First-principles data

Task: estimate the PBEsol+DMFT result for tetragonal AlGeIr2Mn2Ti2 (P-4m2).
Answer: largest lasting magnetic moment of any d shell in the paramagnetic regime 0.573 μB, max. d-shell μ_inst 1.909 μB and quasiparticle mass enhancement 1.486

Q: What does PBEsol+DMFT give for cubic Ni2Y (Fd-3m)?
A: The largest lasting magnetic moment of any d shell in the paramagnetic regime is 0.056 μB, the max. d-shell μ_inst is 1.022 μB and the quasiparticle mass enhancement is 1.251.

Q: What does PBEsol+DMFT give for tetragonal Fe3MnPd (I4mm)?
A: The largest lasting magnetic moment of any d shell in the paramagnetic regime is 3.475 μB and the max. d-shell μ_inst is 3.654 μB.

Q: What does PBEsol+DMFT give for cubic Al4Co3Pt (Im-3m)?
A: The largest lasting magnetic moment of any d shell in the paramagnetic regime is 0.351 μB, the max. d-shell μ_inst is 1.354 μB and the quasiparticle mass enhancement is 1.671.

Task: estimate the PBEsol+DMFT result for TaTi2C (Cmmm).
Answer: largest lasting magnetic moment of any d shell in the paramagnetic regime 0.105 μB, max. d-shell μ_inst 1.583 μB and quasiparticle mass enhancement 1.103

Q: What does PBEsol+DMFT give for orthorhombic Co3Pt2Rh (Pmm2)?
A: The largest lasting magnetic moment of any d shell in the paramagnetic regime is 1.170 μB, the max. d-shell μ_inst is 1.778 μB and the quasiparticle mass enhancement is 2.522.

Q: What does PBEsol+DMFT give for cubic NiReSn (P-43m) (at 15 GPa)?
A: The largest lasting magnetic moment of any d shell in the paramagnetic regime is 0.051 μB, the max. d-shell μ_inst is 1.012 μB and the quasiparticle mass enhancement is 1.069.

Q: What does PBEsol+DMFT give for tetragonal SnV (I4/mmm)?
A: The largest lasting magnetic moment of any d shell in the paramagnetic regime is 0.321 μB, the max. d-shell μ_inst is 1.926 μB and the quasiparticle mass enhancement is 1.324.